HSE06 predicts that tetragonal W$_{2}$IrRu (space group P4/mmm, #123) has a cell volume per atom of 15 Å3/atom. PBEsol gives tetragonal TaMo$_{7}$ (space group P4/mmm, #123) a cell volume per atom of 16 Å3/atom. PBEsol predicts that rhombohedral Cd$_{3}$Zn$_{4}$O$_{7}$ (space group R3m, #160) has a cell volume per atom of 13 Å3/atom. r²SCAN predicts that rhombohedral In$_{4}$AlN$_{4}$Sb (space group R3m, #160) has a cell volume per atom of 18 Å3/atom.